DFT results

Ru (Fm-3m), Pb on Ru's site at the coherent twin boundary on (111)
functional: r2SCAN meta-GGA
net atomic charge of Pb from Bader analysis, site nearest the fault plane: 0.32 e
nearest-neighbour distance of Pb at the site closest to the fault plane: 2.738 Å
QTAIM charge of Pb at a site remote from the fault: 0.30 e
shortest bond length of Pb in the bulk-like region away from the fault: 2.785 Å
V_rel (far from the fault): 9.1 Å³

single interstitial Pb atom in a-InGaZnO4, charge +3, mean over cells' lowest sites
functional: r2SCAN meta-GGA
remark: a learned potential made the glass
Bader partial charge of lead: 1.76 e
total magnetic moment: 1 μB

PbS (lead sulfide) (Fm-3m)
functional: r2SCAN meta-GGA
Bader charge of Pb (on the site beside 6 S): 1.06 e
Bader charge of S (on the site beside 6 Pb): -1.06 e

single Pb atom on freestanding pristine monolayer 1T-HfSe2, where it lands
functional: r2SCAN+rVV10
Bader partial charge of lead: 0.95 e
minimum Pb–Se distance: 2.79 Å
minimum Pb–Hf distance: 3.44 Å

isolated Pb atom on substrate-free 1H-WSe2 single layer with a through-thickness Se divacancy, one Se atom missing from each face at the same lateral site, where it lands
functional: r2SCAN+rVV10
Bader partial charge of lead: 0.50 e
Hirshfeld spin population of Pb, N↑ − N↓: 0.00 μB
total magnetic moment: 0 μB
minimum Pb–W distance: 2.95 Å

additional Pb atom in F-doped silica glass (SiOF) with 7% F, charge +2, mean over cells' lowest sites
functional: r2SCAN meta-GGA
remark: the glass is a bond-switching model
Bader partial charge of lead: 1.61 e
total magnetic moment: 0 μB

Pb adatom on a free-standing 1H-MoS2 monolayer with a nearest-neighbour S divacancy in the top layer, where it lands from below
functional: r2SCAN+rVV10
Bader partial charge of lead: 1.04 e
Hirshfeld spin population of Pb, N↑ − N↓: 0.00 μB
total magnetic moment: 0 μB
minimum Pb–S distance: 2.67 Å

Si (silicon) (Fd-3m), Pb substituting for Si at an intrinsic stacking fault (ISF) on (111), charge 0
functional: r2SCAN (VASP)
net atomic charge of Pb from Bader analysis, site nearest the fault plane: -0.1 e
distance from Pb on the site closest to the fault plane to its nearest Si neighbor: 2.585 Å
off-site shift Δr(Pb) at the site closest to the fault: 0.02 Å
QTAIM charge of Pb at a site remote from the fault: -0.2 e
smallest lead–silicon separation well away from the fault: 2.574 Å
off-center displacement of Pb far from the fault: 0.00 Å

Ta (tantalum) (Im-3m), lead on the tantalum sublattice at the γus configuration for (110) slip by 1/2[1-11]
functional: r2SCAN meta-GGA
net atomic charge of Pb from Bader analysis, site nearest the fault plane: -0.90 e
nearest-neighbour distance of Pb at the site closest to the fault plane: 2.932 Å
QTAIM charge of Pb at a site remote from the fault: -0.90 e
shortest bond length of Pb in the bulk-like region away from the fault: 2.965 Å
V_rel (far from the fault): 5.3 Å³

Ir (iridium) (Fm-3m), lead on the iridium sublattice at the γus configuration for (111) slip by 1/6[11-2]
functional: r2SCAN meta-GGA
net atomic charge of Pb from Bader analysis, site nearest the fault plane: 0.80 e
nearest-neighbour distance of Pb at the site closest to the fault plane: 2.74 Å
QTAIM charge of Pb at a site remote from the fault: 0.82 e
shortest bond length of Pb in the bulk-like region away from the fault: 2.778 Å
V_rel (far from the fault): 7.4 Å³

an extra Pb atom in amorphous SiO2, charge +1, mean over cells
functional: r2SCAN meta-GGA
remark: a learned potential made the glass
Bader net charge qB of Pb at the top of the migration barrier: 0.85 e
net spin moment at the migration saddle point: 1 μB
minimum Pb–neighbour separation at the saddle point of the migration path: 2.52 Å
network deformation energy of the glass in the activated state of the diffusion hop: 0.65 eV

single interstitial Pb atom in a-Si3N4, charge 0, mean over cells
functional: r2SCAN meta-GGA
remark: a learned potential made the glass; the guest binds to a flaw of the glass in some cells
Pb Bader charge, initial configuration of migration: 1.23 e
net spin moment at the start of migration: 0 μB
nearest-neighbor distance of Pb in the initial state of migration: 2.37 Å
network deformation energy of the glass in the initial configuration of the diffusion hop: 4.55 eV

single interstitial Pb atom in a-Al2O3, charge +4, mean over cells' lowest sites
functional: r2SCAN meta-GGA
remark: a learned potential made the glass
Bader partial charge of lead: 2.13 e
total magnetic moment: 0 μB